bare Ru(0001) versus β-Si3N4(0001) with 6.0 Cl and 6.0 NH per nm², initial uptake of tricarbonyl(2,3-dimethylbutadiene)ruthenium with no inhibitor, precursor at 10 Pa by transition-state theory on r²SCAN+rVV10 (no better than guessing on published processes) (remark: this method missed its lab check on sticking probabilities; first steps on ideal surfaces, not a film's selectivity; this approach missed its lab check on selectivity; uptake on Ru(0001) may be too high) => lg of the Ru(0001)/chlorinated Si3N4 uptake rate ratio at 150 °C 19.5, lg of the Ru(0001)/chlorinated Si3N4 uptake rate ratio at 250 °C 16.6, lg of the Ru(0001)/chlorinated Si3N4 uptake rate ratio at 350 °C 14.6